Calculated properties

compound  symmetry  functional  volume [Å³ per atom]
Ir2TiGa  No. 225  DFT (r2SCAN)  14.4